At the r2SCAN meta-GGA level, YRu [P63/mmc, No. 194] shows an intrinsic resistivity at 300 K of 7.7 micro-ohm cm.
According to DFT (PBEsol), Ga2SeTe2 [Imm2, No. 44] (+1% (001) biaxial strain) has an average volume per atom of 29.2 Å^3/atom.
At the SevenNet-0 (machine-learned potential) level, Ca6Pb2NF [Fm-3m, No. 225] shows a vL (polycrystal) of 3.262 km s⁻¹, a transverse acoustic velocity vT in polycrystalline form of 1.472 km s⁻¹ and a Debye temperature ΘD from the average sound velocity of 169.5 K.
According to HSE06 hybrid DFT, tin monoxide [Pmn21, No. 31] (shear strain of +3.6% between the [100] and [001] directions) has a calculated VBM–CBM gap of 2.08 eV. Measurements on unstrained SnO (P4/nmm) find a band gap of 0.7 eV (indirect, approximate).
At the r2SCAN+SOC level, YRu2GeSi [I4mm, No. 107] (+3% biaxial strain parallel to (001), zero out-of-plane strain) (remark: doubtful: the average over energy may be far from the value at the Fermi level itself, and can even change the other way) shows a DOS within ~0.2 eV of EF of 0.437 states/eV per atom.
At the DFT-LDA level, SrCaF4 [P4/mmm, No. 123] shows an average volume per atom of 13.8 Å^3/atom.
At the DFT (PBEsol) level, Cs3Na3As2 [R-3m] shows a bulk modulus B0 of 12 GPa.
According to PET-OMat-S (machine-learned potential), BaCaBeSb2 [Cmc21, No. 36] has an average volume per atom of 30.4 Å^3/atom.
According to HISS, Ba2Cu [I4/mmm, No. 139] has a frequency of the lowest Γ-point optical mode (negative values denote imaginary frequencies) of 47.79 cm^-1.
According to HSE06 hybrid DFT, Bi2Ga2AlSb5 [R3m, No. 160] has an average volume per atom of 34.4 Å^3/atom.
At the mTASK level, In2TeS [Pmn21, No. 31] shows a calculated VBM–CBM gap of 1.99 eV.
At the r2SCAN+SOC level, La4Pd3O8 [I4/mmm, No. 139] (+1.6% biaxial strain parallel to (001), zero out-of-plane strain) shows a DOS within ~0.4 eV of EF of 0.153 states/eV per atom.